RPBE ΔSCF on r2SCAN+rVV10 geometries gives a C atom (bonded to 2 C and N, and to W of the surface; C-C 1.42 to 1.46 Å, C-N 1.44 Å, C-surface W 2.43 Å) of intact adsorbed benzotriazole on clean W(110) (at a coverage of 0.88/nm²) (remark: its lab check passed, but had no case like this) a C 1s core-level binding energy (CLBE, Fermi-level reference, aligned to one measured peak) of 285.76 eV.

PBEsol ΔSCF on r2SCAN+rVV10 geometries gives a C atom (bonded to 2 O and C) of intact adsorbed acetic acid on clean Pt(111) (at a coverage of 0.94/nm²) a C 1s core-level binding energy (CLBE, Fermi-level reference, aligned to one measured peak) of 287.63 eV.

r2SCAN ΔSCF on r2SCAN+rVV10 geometries predicts that a C atom (in CH3; bonded to 3 H, and to Ge of the surface; one of 2 alike) of the adsorbed product of the step AlMe2* → AlMe* + Me* (earlier: AlMe3 monomer dissociates at its bond to Me) on pristine p(2×2)-reconstructed Ge(100) with buckled dimers (at a coverage of 0.78/nm²) (remark: its lab check passed, but had no case like this; the product may have lower forms) has a BE(C 1s) relative to E_vac of the surface prior to adsorption (single-line experimental calibration) of 288.60 eV.

r2SCAN ΔSCF on r2SCAN+rVV10 geometries predicts that a C atom (in C16H41N4Ta; bonded to 2 H, N and C; one of 6 alike) of reacted Ta(NtBu)(NEt2)3 (turned into C16H41N4Ta (with H2 from the slab, on O)) on amorphous Al2O3 surface with OH at an areal density of 7.2 nm⁻² (at a coverage of 0.45/nm²) (remark: its lab check passed, but had no case like this; one small patch, and a learned potential made the glass; the surface is metastable, as it has a lower form; other products may be lower) has a BE(C 1s) relative to E_vac of the surface prior to adsorption (single-line experimental calibration) of 290.82 eV.

r2SCAN ΔSCF on r2SCAN+rVV10 geometries gives a C atom (bonded to N and 3 C; C-N 1.44 Å, C-C 1.54 Å) of intact adsorbed W(NtBu)2(NMe2)2 on clean C54-TiSi2(001) slab (at a coverage of 0.64/nm²) (remark: its lab check passed, but had no case like this; the thin slab distorts; the surface is metastable, as it has a lower form; partly dissociated, with a bond stretched by over 18%; a bond of the surface opens) a C 1s core-level binding energy (CLBE, Fermi-level reference, aligned to one measured peak) of 286.20 eV.

PBEsol ΔSCF on r2SCAN+rVV10 geometries predicts that a C atom (in CH3; bonded to 3 H, and to Si of the surface) of reacted Pt(MeCp)Me3 (split into C8H13Pt (on Ge and Si) and CH3 (on Si)) on clean p(2×2)-reconstructed Si0.5Ge0.5(100) surface with asymmetric dimers (at a coverage of 0.82/nm²) (remark: its lab check passed, but had no case like this; one random arrangement of the alloy; other products may be lower) has a BE(C 1s) relative to E_vac of the surface prior to adsorption (single-line experimental calibration) of 288.76 eV.

r2SCAN ΔSCF on r2SCAN+rVV10 geometries predicts that a C atom (in C16H41HfN4; bonded to 3 H and C; one of 8 alike) of reacted Hf(NEt2)4 (turned into C16H41HfN4 (with H from the slab, on O)) on hydroxylated monoclinic HfO2(-111), with 2.3 terminal OH and 2.3 bridging OH per nm² (coverage 0.57 per nm²) (remark: its lab check passed, but had no case like this; other products may be lower) has a BE(C 1s) relative to E_vac of the surface prior to adsorption (single-line experimental calibration) of 289.36 eV.

PBEsol ΔSCF on r2SCAN+rVV10 geometries predicts that a C atom (in a molecule with no bond to the surface; bonded to 3 C and Ru; one of 2 alike) of intact adsorbed Ru(EtCp)2 on a-Si3N4 surface at coverages of 4.3 nm⁻² for NH2 and 4.3 nm⁻² for NH (at a coverage of 0.86/nm²) (remark: its lab check passed, but had no case like this; one small patch, and a learned potential made the glass; the surface is metastable, as it has a lower form) has a BE(C 1s) relative to E_vac of the surface prior to adsorption (single-line experimental calibration) of 289.12 eV.

PBEsol ΔSCF on r2SCAN+rVV10 geometries predicts that a C atom (in C3NiO3; bonded to O and Ni; one of 3 alike) of the adsorbed product of the step Ni(CO)4 → Ni(CO)3* + CO on (101) face of alpha-cristobalite SiO2 carrying 4.9 hydroxyls per square nanometre as single silanols (at a coverage of 0.61/nm²) (remark: its lab check passed, but had no case like this; the product may have lower forms; less sure, as electrons probably drifted into a level that the hole pulls down) has a BE(C 1s) relative to E_vac of the surface prior to adsorption (single-line experimental calibration) of 292.87 eV.

PBEsol ΔSCF on r2SCAN+rVV10 geometries predicts that a C atom (bonded to 2 H, C and Al, and to Ga of the surface) of intact adsorbed AlEt3 on clean GaAs(110) slab (at a coverage of 0.74/nm²) (remark: its lab check passed, but had no case like this; partly dissociated, with a bond stretched by over 18%) has a BE(C 1s) relative to E_vac of the surface prior to adsorption (single-line experimental calibration) of 289.13 eV.

HSE06 ΔSCF on r2SCAN+rVV10 geometries gives a C atom (bonded to H, 2 C and Pt; one of 3 alike) of intact adsorbed Pt(MeCp)Me3 on hydroxylated monoclinic ZrO2(-111), with 4.5 bridging OH per nm² (coverage 0.75 per nm²) (remark: its lab check passed, but had no case like this) a BE(C 1s) relative to E_vac of the surface prior to adsorption (single-line experimental calibration) of 289.49 eV.

r2SCAN ΔSCF on r2SCAN+rVV10 geometries predicts that a C atom (bonded to 3 H and C) of intact adsorbed acetic acid on (0001) face of hexagonal-phase La2O3 after hydroxylation, with OH at an areal density of 10.0 nm⁻² (at a coverage of 0.83/nm²) (remark: its lab check passed, but had no case like this; one of several forms of this termination; the surface is metastable, as it has a lower form; at best metastable, as a reacted form is lower; a bond of the surface opens; a little less sure, as it converged slowly) has a BE(C 1s) relative to E_vac of the surface prior to adsorption (single-line experimental calibration) of 288.97 eV.

r2SCAN ΔSCF on r2SCAN+rVV10 geometries predicts that a C atom (in C9H21O3Ti; bonded to 3 H and C; one of 6 alike) of the adsorbed product of the step Ti(OiPr)4 → Ti(OiPr)3* + OiPr* on clean TiN(100) slab (at a coverage of 0.86/nm²) (remark: its lab check passed, but had no case like this; not fully relaxed in its magnetic state; the product may have lower forms; the hole is probably overscreened in this small cell) has a C 1s core-level binding energy (CLBE, Fermi-level reference, aligned to one measured peak) of 286.22 eV.

r2SCAN ΔSCF on r2SCAN+rVV10 geometries gives a C atom (bonded to H, 2 C and Ru; C-C 1.44 to 1.48 Å, C-Ru 2.14 Å; one of 2 alike) of intact adsorbed Ru(EtCp)2 on clean Pd(111) (at a coverage of 0.95/nm²) (remark: its lab check passed, but had no case like this; partly dissociated, with a bond stretched by over 18%) a C 1s core-level binding energy (CLBE, Fermi-level reference, aligned to one measured peak) of 283.91 eV.

r2SCAN ΔSCF on r2SCAN+rVV10 geometries predicts that a C atom (in C5O5W; bonded to O and W) of reacted W(CO)6 (split into C5O5W (on Cu) and CO (on Cu)) on clean Cu(100) (at a coverage of 0.99/nm²) (remark: its lab check passed, but had no case like this; other products may be lower; a charge-transfer final state, so the main line may lie higher) has a C 1s core-level binding energy (CLBE, Fermi-level reference, aligned to one measured peak) of 286.14 eV.

r2SCAN ΔSCF on r2SCAN+rVV10 geometries gives a C atom (bonded to H and 2 C, and to 2 Co of the surface) of intact adsorbed CoCp2 on clean Co(0001) (at a coverage of 1.19/nm²) (remark: its lab check passed, but had no case like this; partly dissociated, with a bond stretched by over 18%; at best metastable, as a reacted form is lower) a C 1s core-level binding energy (CLBE, Fermi-level reference, aligned to one measured peak) of 284.57 eV.